First-principles data

Within LAK on r2SCAN geometries, an O atom (bonded to 1 In, 1 Ga and 1 Zn; 3.60 Å from the defect) at an O vacancy (charge 0; the missing O was bonded to 2 In and 1 Zn; nearest metals Zn at 1.7 Å, In at 1.8 Å, In at 2.3 Å, Ga at 3.2 Å and Ga at 3.2 Å) in amorphous phase of InGaZnO₄ (270 K/ps quench) (remark: such values missed their lab check; a learned potential made the glass) is found to have an oxygen-17 quadrupolar coupling C_Q of 4.76 MHz.